Simulation summary

## a shorted capacitor of wurtzite Al0.67Sc0.33N (0001) between Pt(111) electrodes, 8 cation planes thick, ordered alloy with zigzag chains of the rarer cation, fcc Pt strained to fit the film, abrupt single-domain model, with 1/3 N removed and 1/3 O added for each outermost cation at its top interface, at the bottom electrode
LDA on r2SCAN+rVV10 geometries results
remark: the same calculation in r2SCAN+rVV10 missed its lab check; includes any change in the interface's bonding
ΔΦB for electrons (P away from electrode − P toward electrode): -0.36 eV

## amorphous indium-gallium oxide (3:1 In:Ga), In atom (bonded to 5 O; 2.29 Å from the defect) at an O vacancy (charge +2; the missing O was bonded to 1 In and 2 Ga; nearest metals Ga at 2.1 Å, In at 2.3 Å, Ga at 2.8 Å, In at 3.4 Å and Ga at 3.4 Å)
r2SCAN results
remark: not checked against measurements; a learned potential made the glass; includes a lasting rearrangement of the glass; without the cell's charged background, about 0.2 eV higher per unit of positive charge; with the core hole its sign may differ
initial-state In 1s core-level binding energy shift relative to the In average in the defect-free film: 0.07 eV
initial-state contribution to the In 1s binding energy shift, referenced to the same atom with no defect present: 0.33 eV

## gas-phase reaction W(NEtMe)6 + H2O → W(NEtMe)5(OH) + HNEtMe
PBE0-D3(BJ) results
remark: not checked against measurements; the barrier from the reactants' complex may be much higher
single-step enthalpy barrier at 298 K from separated reactants: 183.5 kJ mol⁻¹
ΔS^‡ of the elementary step at 298 K and 1 bar, vs. separated reactants: -184 J/(mol K)

## amorphous SiO2 with 4.1 OH per nm², isopropoxodimethylaluminium adsorbed on a full inhibitor layer of acetic acid (bound by AcOH + OH* → C2H3O2* + H2O; 3.4 per nm²), less one molecule per cell,, 1.45 nm² cell
transition-state theory on optB88-vdW//r2SCAN+rVV10 results
remark: not checked against measurements; one patch of a glass that a learned potential made; the slab has a lower form; with estimated vibrations
Arrhenius activation energy Ea,des for desorption of the intact molecule, T = 250 °C: 1.42 eV
log10 of the molecular desorption rate constant in s⁻¹ at 150 °C: 3.3
log10 of the molecular desorption rate constant in s⁻¹ at 250 °C: 6.5
log10 of the molecular desorption rate constant in s⁻¹ at 350 °C: 8.7

## pair of neutral Co and Kr atoms in vacuum, pair energy minus the sum of the isolated-atom energies, lowest state found
scalar-relativistic PBE0 results
remark: not checked against measurements
two-body interaction energy at 1.2 Å separation: 44.12 eV
two-body interaction energy at 1.3 Å separation: 28.68 eV
two-body interaction energy at 1.4 Å separation: 18.58 eV
two-body interaction energy at 1.5 Å separation: 12.08 eV
two-body interaction energy at 1.6 Å separation: 7.911 eV
two-body interaction energy at 1.8 Å separation: 3.586 eV

## outward diffusion of S at the Al-terminated θ-CuAl2(001) surface, 1.4 S atoms/nm², from its most stable site 2.15 to 5 Å deep to that on the surface
rev-vdW-DF2 + harmonic transition-state theory results
remark: not checked against measurements; rough, as the saddle is mainly a motion of other atoms
log₁₀ k (T = 200 °C, k in s⁻¹): 7.2
log₁₀ k (T = 300 °C, k in s⁻¹): 8.3
log₁₀ k (T = 400 °C, k in s⁻¹): 9.0

## clean (0001)-oriented α-Al2O3 slab, ligand transfer O* + NbF5 → O-NbF4* + F*, which hands F to a top Al atom (originally bonded to 3 O), in-plane supercell area: 1.37 nm2
RPBE//r2SCAN+rVV10 results
remark: not checked against measurements
adsorption energy of the unreacted molecule (negative = exothermic): -2.50 eV
ΔE_rxn (separated reactants → product): -2.84 eV

## the reaction SiFI* → SiI* + F* on Si-terminated IrSi(011) (axes b < a < c)
harmonic transition-state theory on r2SCAN+rVV10//rev-vdW-DF2 results
remark: the same calculation in rev-vdW-DF2 missed its lab check on barriers; an adsorbate has partly split
300 °C reverse rate constant per site at unit coverages, log10(k/s⁻¹): 8.4